Computed values

Crystal; Space group; Case; Theory; Remark; Result
gaseous TeOF3; -; name: trifluorooxotellurium; B2GP-PLYP-D3(BJ)//ωB97X-D3(BJ); not checked against measurements; "VIE 12.59 eV; electron affinity at the fixed neutral geometry 3.76 eV; anion VDE 5.68 eV"
OH- and NH-terminated β-Si₃N₄(0001) (6.0 OH/nm², 6.0 NH/nm²); -; "reaction N-H* + Hf(NMe2)4 → N-Hf(NMe2)3* + HNMe2 (Hf(NMe2)4 = tetrakis(dimethylamido)hafnium) at a full inhibitor layer of (dimethylamino)trimethylsilane (bound by SiMe3(NMe2) + H* → SiC3H9* + C2H7N; 2.0 per nm²), 1.50 nm² supercell"; optB88-vdW//r2SCAN+rVV10; "not checked against measurements; from a constrained structure, not a true saddle; the slab has a lower form"; "energy of the transition state with respect to the separated reactants 5.23 eV; Ea from the adsorbed state 5.94 eV; transition-state destabilization by the inhibitor (positive if raised), inhibited minus uninhibited surface at their respective best sites 5.73 eV"
gas-phase dissociative ionization e⁻ + BCl3(thf) → BCl2(thf)⁺ + Cl + 2 e⁻; -; thf: tetrahydrofuran; r2SCAN-D4//ωB97X-D3(BJ); not checked against measurements; Eth (thermochemical, 0 K) 9.80 eV
bare W(110) slab; -; "C atom (in C6H17N3Si; bonded to 3 H and N; C-N 1.47 Å; one of 4 alike) of reacted SiH(NMe2)3 (split into C6H18N3Si (on W) and H (on W)), coverage 0.88 × 10¹⁴ cm⁻²"; r2SCAN on r2SCAN+rVV10 geometries; other products may be lower; "ground-state partial charge on C from Bader analysis 0.30 e; C Bader charge (core-hole state, incl. hole charge) -0.80 e; change in adsorbate Bader electron population from the ground state to the core-hole state (overestimates electron transfer) 0.56; spread of the C 1s initial-state shifts across like atoms (highest minus lowest) 0.18 eV"
the reaction SiClI2* → SiClI* + I* on Si-terminated C49-TiSi2(021) (axes a < c < b); -; -; RPBE//rev-vdW-DF2; "not checked against measurements; the surface itself rearranges; an adsorbate has partly split"; energy of reaction with all species adsorbed separately -1.01 eV
reaction CHNH* → CNH* + H* on Si-terminated ZrSi2(021) (axes c < a < b); -; -; r2SCAN+rVV10//rev-vdW-DF2; the same calculation in rev-vdW-DF2 missed its lab check; forward activation barrier from the adsorbed reactant 1.07 eV
reaction of HBr with MoO₂(OH)–OMoO₂OH (model compound for MoO₃) that cleaves the Mo–O linkage in aqueous solution; -; microsolvated by 3 additional H2O, c(preassociated etchant) = 1 mol/L, entering ligand first adds to the metal center; ωB97M-V/SMD//B3LYP-D4; "this method missed its lab check; the vibrations don't confirm a saddle; the metal has fewer neighbors than in many solids, so may react far more easily than its film; the metal may hold too few waters; ωB97M-V's barriers on metals are below measured ones; forms with a further bridge, which can be much lower, were left out"; "activation free energy at 25 °C (largest rise from the reactants or any earlier minimum) 51.6 kJ mol⁻¹; lg(k/s⁻¹) per bond from Eyring theory at 25 °C and c(preassociated etchant) = 1 mol/L 3.8"
amorphous InGaZnO_x (In/Ga/Zn molar ratio 1/1/4); -; "O atom (neighbours Ga at 1.86 Å (which has 3 O), Zn at 1.95 Å (4 O), Zn at 1.95 Å (4 O); 3.2 Å from the defect) at an O vacancy (charge +1; the missing O was bonded to 1 In, 1 Ga and 2 Zn; nearest metals Ga at 1.8 Å, Zn at 2.0 Å, In at 2.5 Å, Zn at 2.6 Å and Ga at 3.2 Å)"; HSE06 on r2SCAN geometries; "a learned potential made the glass; this form is never the stable one in HSE06"; "spin-up minus spin-down s-electron count in the atomic PAW sphere 0.005 electrons; p-orbital spin population in the atom's PAW sphere 0.059 electrons"
substitutional N on the O site in amorphous In-Ga-O (In:Ga = 3:1); -; site-averaged value; HSE; "a learned potential made the glass; not checked against measurements, and a related check on crystals missed; the sites that gave a value needn't be typical"; energy of reaction of ½N₂ with the oxygen vacancy of charge 0 to give a filled site of charge -1 (Fermi level at the bottom of the conduction band, negative if energetically favourable) 0.47 eV
a-InZnO (In:Zn = 1:3); -; "Zn atom (bonded to 4 O; 3.03 Å from the defect) at an O vacancy holding two H (charge +2; as one H on metal and a hydroxyl; the missing O was bonded to 1 In and 3 Zn; nearest metals Zn at 1.9 Å, Zn at 1.9 Å, In at 2.4 Å, Zn at 2.5 Å and Zn at 3.0 Å)"; r²SCAN; "not checked against measurements; a learned potential made the glass; without the cell's charged background, about 0.2 eV higher per unit of positive charge; with the core hole its sign may differ"; "Zn 1s binding energy shift in the initial-state approximation, relative to the Zn mean in the pristine film -0.18 eV; initial-state Zn 1s core-level binding energy shift relative to the same atom in the defect-free structure 0.17 eV"
F-doped SnO₂ (P42/mnm, 1.56% of O sites substituted, 8.6×10²⁰ cm⁻³); -; without spin-orbit coupling, periodic arrangement of neutral dopant atoms, undoped bulk r2SCAN cell dimensions; HSE06 on r2SCAN geometries; this method missed its lab check; theoretical ΔEg on doping (host-like band edges) -0.132 eV
tetragonal rutile tin(IV) oxide; -; substitutional Al impurity at the Sn site; DD-RSH-CAM; "the carriers may be the host's own; a charge may not be stable; a further charge may be stable; this method missed its lab check"; maximum stable charge state, q_max 2 e
amorphous SiO2 with 4.1 OH per nm²; -; etch step (*O)3SiF + HF(g) → (*O)2SiF2 + *OH (HF breaking the Si-O back bond), at a site where one Si atom starts bonded to F at 1.59, O at 1.60, O at 1.63, O at 1.63 Å, 1.45 nm² cell; transition-state theory on HSE06-D3(BJ)//r2SCAN+rVV10; "r2SCAN+rVV10 missed its lab check on barriers; one patch of a glass that a learned potential made; one site of one small amorphous model; the reference surface relaxed to a lower form; the surface is metastable, as it has a lower form"; "log10 r (r in s⁻¹ per free site) from the gas phase at 1 Torr, 25 °C -9.1; log10 r (r in s⁻¹ per free site) from the gas phase at 1 Torr, 250 °C -4.1; log10 r (r in s⁻¹ per free site) from the gas phase at 1 Torr, 600 °C -1.3; log10 of the kinetic constant in s⁻¹ for the adsorbed molecule passing over the barrier at 25 °C -8.2; log10 of the kinetic constant in s⁻¹ for the adsorbed molecule passing over the barrier at 250 °C 0.5; log10 of the kinetic constant in s⁻¹ for the adsorbed molecule passing over the barrier at 600 °C 5.2"
amorphous HfO2 with 6.7 OH per nm²; -; "reaction O-[C8H11O2Si]* + Hf(NMe2)4 → O-Hf(NMe2)3* + [C8H11O2Si]NMe2* (Hf(NMe2)4 = tetrakis(dimethylamido)hafnium) at a full inhibitor layer of trimethoxy(phenyl)silane (bound by SiPh(OMe)3 + H* → SiC8H11O2* + CH4O; 2.5 per nm²), less one molecule per cell,, 1.19 nm² cell, gas at 10 Pa"; transition-state theory on rev-vdW-DF2//r2SCAN+rVV10; "not checked against measurements; an unconfirmed saddle; one patch of a glass that a learned potential made; the product can fall back, so it assumes a further step that takes 1 s; the reference layer relaxed to a lower form; with estimated vibrations"; "log10 of net reaction events per site per second at 150 °C, disregarding competing reactions -27.6; log10 of net reaction events per site per second at 250 °C, disregarding competing reactions -26.3; log10 of net reaction events per site per second at 350 °C, disregarding competing reactions -25.4"
sigma-9 symmetric tilt boundary in face-centred cubic rhodium ((114) plane, [1-10] rotation axis); -; -; r²SCAN; -; nearest-neighbor Rh-Rh distance (shortest) 2.57 Å
H_i defect in amorphous In-Ga-Zn oxide, cation ratio In:Ga:Zn = 3:1:2; -; site-averaged value; HSE06 (relaxed in HSE06); "a learned potential made the glass; not checked against measurements; leaves out levels buried in the valence band, so may be too shallow; some of its traps are shallow in r2SCAN, and may ionise in a larger cell"; filled Kohn-Sham defect level relative to the conduction band minimum (charge -1, as a hydroxyl beside two trapped electrons) -0.74 eV
rock salt GaN with Zn on 4.17% of the cation sites and Ti on 4.17% of the cation sites; -; stress-free, one quasi-random Ga44Zn2Ti2N48 cell; r2SCAN+rVV10; -; volume/cation 18.76 Å^3
ionizing electron–Mo(OH)₃ collision producing Mo(OH)₂ + OH⁺ + 2e in the gas phase; -; -; B2GP-PLYP-D3(BJ)//ωB97X-D3(BJ); not checked against measurements; Eth (thermochemical, 0 K) 17.40 eV
a-InZnO (In:Zn = 2:1); -; "In atom (bonded to 5 O; to 6 O without the defect; 3.89 Å from the defect) at an O vacancy holding one H (charge +1; as H on metal; the missing O was bonded to 4 In; nearest metals In at 2.1 Å, In at 2.2 Å, In at 2.6 Å, In at 3.0 Å and In at 3.5 Å)"; LAK on r2SCAN geometries; "such values missed their lab check, which had only other elements; a learned potential made the glass"; QCC C_Q for In-115 208 MHz
Zr4Al3; P6/mmm; interstitial C; r²SCAN; -; "Ω_rel (supercell size: 189 sites) 11.5 Å^3; shortest defect–Zr distance 2.09 Å; Bader charge of the C defect atom -1.85 e"
F-terminated Si(111) (one F per surface Si atom); -; etch step (*Si)3SiF + H2O(g) → (*Si)3Si(OH) + HF(g) (H2O replacing F), 1.15 nm² surface cell; transition-state theory on HSE06-D3(BJ)//r2SCAN+rVV10 with a ωB97M-V cluster correction; r2SCAN+rVV10 missed its lab check on barriers; "log₁₀ of the barrier-crossing rate (s⁻¹ per free site) from the gas phase at 25 °C and 1 Torr -10.8; log₁₀ of the barrier-crossing rate (s⁻¹ per free site) from the gas phase at 250 °C and 1 Torr -5.3; log₁₀ of the barrier-crossing rate (s⁻¹ per free site) from the gas phase at 600 °C and 1 Torr -2.3; log base 10 of the per-second reaction rate constant of the adsorbed species at 25 °C -3.9; log base 10 of the per-second reaction rate constant of the adsorbed species at 250 °C 2.6"
wurtzite AlN with Ca on 8.33% of the cation sites and Si on 8.33% of the cation sites; -; (0001) film at +1% biaxial strain, one quasi-random Al40Ca4Si4N48 cell, uniform polarization reversal through the layered hexagonal structure; r2SCAN+rVV10; -; "transition-state cell volume normalised by the number of cation sites 19.22 Å^3; c/a at the transition state 1.391; theoretical bandgap energy (at the transition state) 3.54 eV"
amorphous InGaZnO₄ (a-InGaZnO₄); -; "Zn atom (neighbours O at 1.89, 1.95 and 1.99 Å; nearest metal Zn at 2.89 Å; 2.05 Å from the defect) at an O vacancy holding one H (charge 0; as H on metal; the missing O was bonded to 1 In, 1 Ga and 1 Zn; nearest metals In at 1.9 Å, Zn at 2.0 Å, Ga at 2.3 Å, In at 2.8 Å and In at 3.5 Å)"; r²SCAN; "not checked against measurements; a learned potential made the glass; it may ionize in a larger cell; the isotropic part lacks core polarization; this form is never the stable one in HSE06"; "isotropic part of the ⁶⁷Zn hyperfine interaction 143 MHz; principal value of A(⁶⁷Zn) with the smallest magnitude 135 MHz; ⁶⁷Zn hyperfine tensor eigenvalue of second-largest magnitude 140 MHz; ⁶⁷Zn HFC tensor principal value of greatest magnitude 153 MHz"
alpha-gallium mononitride; -; substitutional Zn impurity at the Ga site, charge 0, spin 1/2, about Cs symmetry, nucleus: N with 3 Ga at 1.94 to 1.95 Å and 1 Zn at 2.15 Å, with the most spin; DD-PBE0 on HSE06 geometries; -; "isotropic hyperfine parameter A_iso of ¹⁴N 14.5 MHz; axial part b of the ¹⁴N hyperfine interaction (A∥ = a_iso + 2b) 18.6 MHz; quadrupolar coupling constant CQ for nitrogen-14 2.31 MHz; atomic spin population (Voronoi partitioning) 0.379 electrons"